Within HSE06-D3(BJ)//r2SCAN+rVV10, the reaction O-H* + InCp → O-In* + CpH (InCp = (cyclopentadienyl)indium) at a full inhibitor layer of (dimethylamino)trimethylsilane (bound by SiMe3(NMe2) + H* → SiC3H9* + C2H7N; 2.8 per nm²) on amorphous SiO2 with 4.1 OH per nm² (1.45 nm² cell) (remark: not checked against measurements; one patch of a glass that a learned potential made; the slab has a lower form) is found to have a transition-state energy relative to the separated reactants of 1.10 eV, an energy barrier with respect to the adsorbed state of 1.58 eV, a ΔE‡ shift of the TS level by the inhibitor (inhibited − uninhibited, best site on each) of 1.15 eV, an energy of the adsorbed products relative to the separated reactants of -0.20 eV and an E(separated products) − E(separated reactants) of 0.13 eV.